Computed values

As measured, C (diamond, Fd-3m) has a band gap of 5.48 eV (0 K). C in #206 was studied in HSE06, where its theoretical band gap Eg equals 3.53 eV.